First-principles data

Crystal  Symmetry  System  Theory  Remark  Result
wurtzite AlN with Zn on 16.7% of the cation sites and Zr on 16.7% of the cation sites  -  stress-free, one quasi-random Al32Zn8Zr8N48 cell  GGA-PBEsol  -  clamped static relative permittivity perpendicular to the c axis 10.69; clamped static relative permittivity along the c axis 14.91
dried amorphous SiO2, with strained, exposed Si and 1.4 free OH per nm²  -  In atom (in C2H6In; bonded to 2 C, and to O of the surface) of reacted InMe3 (split into C2H6In (on O) and CH3 (on Si)), coverage 0.69 per nm²  HSE06 ΔSCF on r²SCAN+rVV10 geometries  its lab check passed, but had no case like this; one small patch, and a learned potential made the glass; the surface is metastable, as it has a lower form; its calibration, in a metal, may not carry over; other products may be lower  In 3d5/2 core ionization energy (relative to the vacuum level of the surface with no adsorbate, calibrated using one experimental peak) 451.10 eV
coincidence interface of Al(111) with Ti(0001)  -  CSL-type match of 13:12 surface cells, in-plane rotation 16.1°, Ti strain 0.2% and 0.2%  r²SCAN+rVV10  not checked against measurements; an idealized interface; a lower structure may exist; the misfit has moved into the conductor  W_sep, cleavage plane in Al behind its interfacial layer 2.25 J m⁻²
cobalt disilicide  -  open step edge parallel to [11-2] between (111) terraces, CaF2-type, no reconstruction, vicinal (375) with 9.4 Å wide terraces ending in a complete Si-Co-Si trilayer, step one trilayer high, 2nd-lowest-energy edge (PBEsol, mid-range μ), stoichiometric, minimum edge CN = 5 on Si  GGA-PBEsol  such dipoles came out smaller than the few measured ones  step dipole moment per repeat unit (positive when it reduces the work function) 0.367 D
beta-gallium sesquioxide  C2/m, monoclinic  Pt(Ga) defect, on Ga bonded to 6 O at 2.00 Å on average, magnetization 1 μB per cell at charge 0 and 0 μB per cell at charge -1  r²SCAN  one charge would lose its carrier to a band; the host also self-traps holes; such barriers missed their lab check, and real ones can be far lower  ΔE_b for hole capture, q = -1 (classical, from potential energy curves along the configuration coordinate) 0.97 eV
gaseous AlCl(OSiH3)  -  name: chloro(siloxo)aluminium  binary-encounter-Bethe (BEB) theory on Hartree-Fock orbitals with an ωB97M-V threshold  not checked against measurements  σ_max (total electron-impact ionization) 11.1 Å²; electron kinetic energy at the ionisation cross-section peak (E_peak) 68 eV
cubic germanium  Fd-3m, cubic  intrinsic stacking fault (ISF) on (111), short supercell  r²SCAN  -  dilatation normal to the fault plane 0.037 angstrom
self-trapped holes (a peroxide at charge +2) in amorphous In-Ga-Zn oxide (In:Ga:Zn = 2:3:1)  -  on atoms within a few Å of an O site at the top of the valence band, originally bonded to Ga at 1.90 Å, Zn at 1.96 Å, In at 2.09 Å  HSE06 (relaxed in HSE06)  a learned potential made the glass; not checked against measurements, and a related check on crystals missed; one site in one model  E_c − ε(2+/0) 1.85 eV; E_c − ε(2+/+) 1.60 eV; E_c − ε(+/0) 2.09 eV; ε(2+/0) − E_v 1.04 eV; ε(2+/+) − E_v 1.29 eV; ε(+/0) − E_v 0.80 eV
Si-doped GaN (P63mc, 1.39% of N sites substituted, 6.1×10²⁰ cm⁻³)  -  periodically doped with neutral impurities, r2SCAN cell parameters from before doping, excluding SOC  LAK on r²SCAN geometries  not checked against measurements; the valence band edge is ill-defined  theoretical mean energy of the second-lowest minority-spin impurity band in the gap (above the valence band edge) 1.01 eV; theoretical bottom of the second-lowest minority-spin impurity band in the gap (above the valence band edge) 0.93 eV; theoretical top of the second-lowest minority-spin impurity band in the gap (above the valence band edge) 1.07 eV; filling of the second-lowest minority-spin impurity band in the gap 50 %; share on Si of the second-lowest minority-spin impurity band in the gap 23 %; projected weight on the silicon dopant's neighbours of the second-lowest minority-spin impurity band in the band gap 28 %
adsorbate-free Mo (110) facet  -  surface Mo atom (bonded to 10 Mo, and to B of the adsorbate; level with the adsorbate-free surface's top heavy atom; one of 2 alike) beside reacted BCl3 (split into BCl (on Mo) and 2 × Cl (on Mo)), adsorbed at an areal density of 0.89/nm²  RPBE ΔSCF on r²SCAN+rVV10 geometries  its lab check passed, but had no case like this; other products may be lower  Mo 3d5/2 XPS peak position on a Fermi-referenced binding-energy scale calibrated with one measured line 227.65 eV; XPS chemical shift of Mo 3d5/2 from the substrate component -0.24 eV
a-InGaZnO4  -  12 O atoms (those within 4 Å of the defect) at interstitial H (charge -1; as H on metal; nearest metals In at 1.8 Å, In at 1.9 Å, Ga at 3.1 Å, Ga at 3.2 Å and Zn at 3.4 Å)  r²SCAN  not checked against measurements; a learned potential made the glass; usually not the lowest form at this charge; includes a lasting rearrangement of the glass; without the cell's charged background, about 0.2 eV higher per unit of positive charge  initial-state contribution to the mean oxygen 1s binding-energy shift from the same atoms in the absence of the defect -0.04 eV
hydroxylated monoclinic HfO2(-111), with 2.3 terminal OH and 2.3 bridging OH per nm²  -  C atom (bonded to 2 H and 2 C) of intact adsorbed EtCOOH, coverage 0.76 per nm²  PBEsol ΔSCF on r²SCAN+rVV10 geometries  its lab check passed, but had no case like this; at best metastable, as a reacted form is lower  C 1s core ionization energy (relative to the vacuum level of the surface with no adsorbate, calibrated using one experimental peak) 290.76 eV
dissociation of ClF2 into ClF and F in the gas phase  -  -  ωB97M-V//ωB97X-D3(BJ)  not checked against measurements  BDE at 0 K 0.74 eV
In/1H-WSe2 free-standing monolayer with two adjacent top-face Se monovacancies (one In atom)  -  -  HSE06+rVV10 on r²SCAN+rVV10 geometries  the same calculation in r2SCAN+rVV10 missed its lab check  −ΔE_ads at the most stable site, relative to the free atom 2.52 eV; E_TS − E_free atom for penetration through the sheet 2.18 eV; energy at the most stable site relative to an adatom on the pristine sheet -1.65 eV; saddle-point energy for permeation through the sheet, relative to an adatom on the pristine sheet 3.06 eV
a-In–Ga–Zn–O with cation ratio In:Ga:Zn = 3:1:2  -  O atom (bonded to 3 In and 1 Zn; 2.99 Å from the defect) at an O vacancy holding one H (charge -1; as H on metal; the missing O was bonded to 2 In, 1 Ga and 1 Zn; nearest metals Ga at 1.9 Å, Zn at 1.9 Å, In at 2.1 Å, In at 2.3 Å and In at 3.7 Å)  r²SCAN  not checked against measurements; a learned potential made the glass; metals trap two of the electrons, and in HSE06 such forms are almost never as stable as charge +1; without the cell's charged background, about 0.2 eV higher per unit of positive charge; with the core hole its sign may differ  O 1s XPS binding energy shift (initial-state approximation) referenced to the mean of all O sites in the defect-free film 0.10 eV; change in the atom's initial-state O 1s binding energy on introducing the defect 0.04 eV
reaction SiClI2* → SiI2* + Cl* on Si-terminated ZrSi2(021) (axes c < a < b)  -  -  rev-vdW-DF2  the saddle has no imaginary mode on a rigid slab; the surface itself rearranges; the saddle is mainly another motion than the bond's breaking  chlorine-silicon distance in the activated complex (bond being broken) 2.37 angstrom; transition-state net Bader charge of the adsorbate -0.69 e; ΔE_ZPE‡ for the forward reaction -0.02 eV